Simulation summary

We ran r²SCAN on Fe4CoPd2Ni in No. 123 and found that its net spin moment is 1.86 μ_B/atom. We ran r²SCAN on In3GaAl6As6Sb4 in C2 (-1% uniaxial strain along [100]) and found that its atomic volume is 27.0 Å^3/atom. We ran EAM (force field) on Fe2PdNi5 in No. 55 (+0.5% isotropic strain within the (001) plane) and found that its atomic volume is 11.7 Å^3/atom. We ran PBEsol+DMFT on VNi2 in I4/mmm and found that its largest screened d-shell local moment in the paramagnetic phase is 0.274 μB, its largest instantaneous d-shell magnetic moment is 1.893 μB and its mass enhancement m*/m is 1.393. We ran GGA-PBEsol on TiTa5Ge3 in No. 146 (+0.8% isotropic strain within the (0001) plane) and found that its N(E) within ~0.2 eV of EF is 0.468 states/eV per atom, its E_strain is 1.033 meV/atom and its average of the two in-plane principal stresses (tension taken as positive) is 1.266 GPa. When TiIn3C3 in P63/mmc (on the lattice of ScIn3C3) is calculated with GGA-PBEsol, the ⟨dNN⟩ is 2.267 Å and the average distance from the Ti site to its 6 nearest neighbors is 2.420 Å. We ran AM05 on CsLi2Cl3 in No. 115 (remark: doubtful) and found that its hole eff. mass (directional harmonic avg.) is 2.250 m₀. When ZrPt2Si3 in No. 139 is calculated with GGA-PBEsol, the heat of formation is -0.81 eV atom⁻¹. When EuS2 in P21/c is calculated with r2SCAN+SOC, the N(E) within ~0.4 eV of EF is 1.225 states/eV per atom, the largest local magnetic moment (spin contribution) is 6.170 μB and the maximum absolute site-resolved orbital moment m_orb is 0.537 μB. When In3AlP2Sb2 in Amm2 (-2% uniaxial strain along [100]) is calculated with SCAN, the calculated Eg^dir is 0.158 eV. We ran LDA on VNi in No. 38 (remark: doubtful: it includes the strain energy of another functional's geometry) and found that its energy relative to the CsCl-type phase is -198.0 meV/atom. We ran r²SCAN on Sn3STe2 in No. 8 and found that its hole eff. mass (directional harmonic avg.) is 0.090 m₀, its Voigt–Reuss–Hill shear modulus is 18.13 GPa, its modulus of elasticity (Hill average) is 44.90 GPa, its Poisson's ratio (Voigt–Reuss–Hill average) is 0.238 and its speed of sound (longitudinal, polycrystalline) is 3.007 km/s.